Computed values

gas-phase reaction InH3 + H2S → InH2(SH) + H2 by ωB97M-V//PBE0-D3(BJ) (remark: not checked against measurements) => reaction enthalpy at 298 K -80.2 kJ/mol, Gibbs energy of reaction at 298 K and 1 bar -76 kJ/mol, Gibbs energy of reaction at 500 K and 1 bar -74 kJ/mol, Gibbs energy of reaction at 700 K and 1 bar -73 kJ/mol
monoclinic (P21/c) HfO2 with C on 12.5% of the cation sites, stress-free, one quasi-random Hf28C4O64 cell by GGA-PBEsol (remark: not checked against measurements) => shortest edge of the pseudocubic cell 5.108 Å, middle edge of the pseudocubic cell 5.129 Å, longest edge of the pseudocubic cell 5.334 Å
diamond-cubic germanium, silver on a lattice site (AgGe) by r²SCAN => distance from the Ag atom to its nearest neighbour, Ge (charge +1) 2.46 Å, displacement of the Ag atom from the lattice site (charge +1) 0.07 Å, distance from the Ag atom to its nearest neighbour, Ge (charge 0) 2.44 Å, displacement of the Ag atom from the lattice site (charge 0) 0.03 Å, distance from the Ag atom to its nearest neighbour, Ge (charge -1) 2.41 Å, displacement of the Ag atom from the lattice site (charge -1) 0.04 Å
loss of one H atom from adsorbed CH2CH to the surface, forming CH2C* and H*, on Al-terminated CuAl2(001) (θ phase) by harmonic transition-state theory on rev-vdW-DF2 (remark: this method missed its lab check on barriers) => log10 of the forward rate constant in s⁻¹ (200 °C) 1.8, log10 of the forward rate constant in s⁻¹ (300 °C) 3.8, log10 of the forward rate constant in s⁻¹ (400 °C) 5.3, log10 of the backward rate constant in s⁻¹ (300 °C, per site at unit coverages) 9.9
HfZrO4 [Pc], Y on Hf's site, polar orthorhombic phase, Hf and Zr in alternate (001) planes, charge -1, atom: Zr with 7 O at 2.04 to 2.31 Å, 3.7 Å from the defect by PBEsol ΔSCF on r2SCAN geometries (remark: such values missed their lab check, which had only other elements) => core-level Zr 3d binding-energy shift (relative to the perfect crystal) -0.24 eV
bare Ru(0001) surface, reaction Hf(NMe2)4 → C8H23HfN4* + H* (by C-H scission; Hf(NMe2)4 = tetrakis(dimethylamido)hafnium) at a full inhibitor layer of hexafluoroacetylacetone (enol) (bound by Hhfac → C5HO2F6* + ½ H2; 2.5 per nm²), 1.57 nm² cell by optB88-vdW//r2SCAN+rVV10 (remark: not checked against measurements; a product has no bond to the surface, and might desorb; the inhibitors move aside, over an unknown barrier) => reaction energy (from the separated reactants to the adsorbed products) -1.45 eV
the reaction Co(tmeda)(CH3)Cl* → Co(tmeda)Cl* + CH3* on Al/Co-terminated CoAl(110), tmeda: tetramethylethylenediamine by harmonic transition-state theory on rev-vdW-DF2 (remark: this method missed its lab check on barriers) => log10 of the forward rate constant in s⁻¹ (200 °C) 12.7, log10 of the forward rate constant in s⁻¹ (300 °C) 12.8, log10 of the forward rate constant in s⁻¹ (400 °C) 12.8, log10 of the backward rate constant in s⁻¹ (300 °C, per site at unit coverages) 5.4
gas-phase DEA reaction RuHF2 + e⁻ → RuF2 + H⁻ by r2SCAN-D4//ωB97X-D3(BJ) (remark: not checked against measurements) => thermochemical threshold energy at 0 K 1.80 eV